Relaxed structures from a DFT study of these cases:
- bulk polar (Pca21) HfO2; stress-free
- bulk rock-salt TiN; stress-free
- a shorted capacitor of polar (Pca21) HfO2 (001) between Ti-ended TiN(111) electrodes; 10 cation planes thick, rock-salt TiN strained to fit the film, abrupt single-domain model

They can include metastable forms, forms that only their symmetry keeps from distorting, and reference structures, such as a clean host or a free molecule. Many lattices were held, and may come from another functional. Learned potentials proposed many of the starting structures, and made any amorphous part.

A periodic stack of film and electrode (60 Hf, 30 N, 120 O and 40 Ti atoms), relaxed in r2SCAN+rVV10 with its third lattice vector free:
250
Lattice="5.2214 0 0 0 15.0354 0 0.639 -1.3819 35.0525" pbc="T T T"
Hf 0.016 5.093 0.049
Hf 2.62 7.752 0.019
O 3.489 1.076 0.677
O 3.505 11.052 0.696
O 0.885 11.721 0.662
O 0.857 1.744 0.804
O 3.51 6.115 0.76
O 0.903 6.702 0.782
O 1.509 14.151 1.044
O 4.129 3.718 1.129
O 1.521 9.119 1.111
O 4.132 13.709 1.054
O 1.544 4.081 1.202
O 4.147 8.709 1.219
Hf 2.877 0.082 2.41
Hf 0.278 12.753 2.399
Hf 0.282 2.748 2.497
Hf 2.899 5.079 2.481
Hf 0.29 7.742 2.499
Hf 2.913 10.085 2.469
O 2.026 11.783 3.131
O 4.613 1.054 3.164
O 2.021 1.741 3.207
O 4.656 6.055 3.204
O 2.052 6.777 3.202
O 4.64 11.083 3.17
O 3.926 13.736 3.64
O 1.312 14.127 3.639
O 3.939 3.71 3.714
O 1.338 4.118 3.733
O 3.953 8.724 3.732
O 1.342 9.134 3.696
Hf 5.16 0.065 4.945
Hf 2.553 12.769 4.938
Hf 2.549 2.741 4.996
Hf 5.166 5.075 5.007
Hf 2.56 7.757 5.001
Hf 5.165 10.092 4.985
O 0.808 11.796 5.648
O 3.419 1.041 5.67
O 0.793 1.764 5.672
O 3.414 6.055 5.694
O 0.801 6.784 5.682
O 3.408 11.068 5.653
O 4.104 3.702 6.246
O 4.11 8.723 6.243
O 1.495 9.133 6.232
O 4.111 13.725 6.192
O 1.503 14.142 6.191
O 1.495 4.114 6.252
Hf 2.897 0.06 7.477
Hf 0.286 2.741 7.506
Hf 2.897 5.071 7.514
Hf 0.285 7.759 7.506
Hf 2.898 10.091 7.494
Hf 0.288 12.773 7.471
O 4.647 1.036 8.176
O 2.042 1.768 8.179
O 4.653 6.049 8.193
O 2.041 6.783 8.187
O 4.657 11.063 8.162
O 2.04 11.799 8.162
O 3.955 13.725 8.727
O 1.342 14.142 8.727
O 3.957 3.701 8.765
O 1.345 4.113 8.767
O 3.954 8.718 8.754
O 1.347 9.13 8.75
Hf 5.164 0.062 10.001
Hf 2.55 2.746 10.021
Hf 5.162 5.069 10.026
Hf 2.554 7.757 10.017
Hf 5.163 10.086 10.007
Hf 2.552 12.772 9.995
O 3.407 1.035 10.685
O 0.795 1.772 10.698
O 3.407 6.046 10.705
O 0.796 6.782 10.697
O 3.403 11.057 10.674
O 0.795 11.8 10.674
O 4.101 3.7 11.286
O 1.492 4.117 11.287
O 4.105 8.714 11.266
O 1.49 9.127 11.265
O 4.103 13.728 11.25
O 1.495 14.143 11.25
Hf 2.893 0.07 12.518
Hf 0.293 2.751 12.543
Hf 2.902 5.069 12.545
Hf 0.284 7.752 12.531
Hf 2.896 10.083 12.517
Hf 0.284 12.772 12.51
O 4.657 1.036 13.193
O 2.045 1.779 13.22
O 4.653 6.043 13.227
O 2.046 6.784 13.204
O 4.655 11.056 13.187
O 2.045 11.8 13.181
O 3.962 3.701 13.813
O 1.35 4.121 13.816
O 3.954 8.713 13.778
O 1.346 9.128 13.78
O 3.956 13.73 13.765
O 1.344 14.143 13.762
Hf 5.167 0.069 15.025
Hf 2.551 7.754 15.041
Hf 5.158 10.081 15.028
Hf 2.553 12.769 15.016
Hf 2.549 2.762 15.076
Hf 5.157 5.063 15.078
O 3.402 1.028 15.69
O 0.79 1.778 15.74
O 0.787 6.796 15.699
O 3.397 11.054 15.695
O 0.785 11.804 15.675
O 3.401 6.048 15.755
O 4.099 3.696 16.345
O 4.092 8.717 16.288
O 1.486 9.132 16.299
O 4.102 13.729 16.278
O 1.488 14.138 16.269
O 1.49 4.131 16.352
Hf 2.888 0.062 17.513
Hf 5.496 7.755 17.532
Hf 2.9 10.088 17.545
Hf 5.504 12.748 17.514
Hf 5.532 2.743 17.601
Hf 2.918 5.091 17.617
O 4.646 1.008 18.223
O 2.098 1.795 18.206
O 4.711 6.02 18.221
O 2.024 6.817 18.235
O 4.67 11.032 18.176
O 2.051 11.812 18.161
O 3.954 8.697 18.813
O 1.319 9.139 18.833
O 3.935 13.706 18.8
O 1.344 14.13 18.785
O 4.018 3.671 18.868
O 1.399 4.144 18.889
Hf 5.123 -0.044 20.021
Hf 2.515 12.727 20.046
Hf 2.557 2.76 20.109
Hf 5.138 5.055 20.132
Hf 2.492 7.859 20.066
Hf 5.102 10.086 20.089
O 0.895 1.649 20.542
O 3.422 6.107 20.496
O 3.332 10.999 20.605
O 0.757 11.806 20.668
O 3.671 1.242 21.003
O 1.034 6.562 21.071
O 1.409 14.145 21.33
O 3.941 3.828 21.397
O 1.319 3.939 21.426
O 3.988 8.686 21.358
O 1.329 9.115 21.415
O 3.986 13.74 21.361
Hf 5.215 2.409 22.286
Hf 2.55 5.378 22.312
Hf 5.488 12.785 22.567
Hf 2.781 -0.031 22.657
Hf 5.352 7.793 22.697
Hf 2.868 9.988 22.674
O 4.289 6.131 22.962
O 1.639 1.552 23.115
O 4.185 11.423 23.135
O 1.593 11.474 23.469
O 4.226 1.241 23.63
O 3.003 4.156 23.911
Ti 4.094 5.865 24.947
Ti 1.394 1.242 25.085
Ti 4.025 2.805 25.116
Ti 4.016 11.838 25.083
Ti 1.475 13.309 25.129
Ti 4.078 -0.227 25.176
Ti 1.471 4.289 25.153
Ti 1.465 7.353 25.192
Ti 4.035 8.819 25.199
Ti 1.428 10.322 25.161
N 2.284 2.766 26.218
N 4.889 4.314 26.208
N 2.334 5.801 26.234
N 4.908 10.331 26.246
N 2.318 -0.209 26.289
N 4.934 1.303 26.275
N 4.941 7.307 26.297
N 2.305 8.845 26.308
N 2.326 11.796 26.277
N 4.933 13.297 26.282
Ti 0.59 2.783 27.444
Ti 3.177 4.309 27.422
Ti 0.548 5.821 27.438
Ti 3.195 7.3 27.448
Ti 0.569 -0.226 27.455
Ti 3.166 1.312 27.456
Ti 0.569 8.821 27.499
Ti 3.191 10.323 27.489
Ti 0.573 11.82 27.463
Ti 3.177 13.316 27.461
N 4.048 -0.226 28.698
N 1.43 1.279 28.69
N 4.039 2.788 28.679
N 1.44 4.303 28.665
N 4.061 5.813 28.674
N 1.448 7.32 28.693
N 4.049 8.818 28.731
N 1.44 10.318 28.731
N 4.058 11.821 28.718
N 1.445 13.311 28.708
Ti 2.314 -0.218 29.943
Ti 4.928 1.276 29.925
Ti 2.277 2.795 29.919
Ti 4.913 4.283 29.891
Ti 2.309 5.807 29.912
Ti 4.943 7.319 29.941
Ti 2.323 8.816 29.984
Ti 4.933 10.322 29.984
Ti 2.31 11.815 29.975
Ti 4.925 13.319 29.969
N 5.772 -0.219 31.13
N 3.14 1.281 31.138
N 5.765 2.794 31.097
N 3.208 4.307 31.07
N 0.599 5.794 31.085
N 3.174 7.315 31.156
N 0.568 8.822 31.164
N 3.168 10.31 31.175
N 0.607 11.824 31.199
N 3.208 13.3 31.162
Ti 4.04 2.791 32.195
Ti 1.469 4.309 32.162
Ti 4.1 5.809 32.182
Ti 3.999 -0.225 32.285
Ti 1.313 1.278 32.273
Ti 1.392 7.3 32.298
Ti 4.073 8.819 32.323
Ti 1.45 10.315 32.319
Ti 4.089 11.785 32.262
Ti 1.486 13.374 32.261
O 4.995 4.275 33.365
O 2.387 5.716 33.362
O 2.289 -0.096 33.527
O 4.743 1.377 33.546
O 2.141 2.772 33.621
O 4.756 7.228 33.649
Hf 5.836 -1.261 35.017
Hf 3.14 1.287 34.963
Hf 5.812 8.715 35.001
Hf 3.227 11.293 35.009
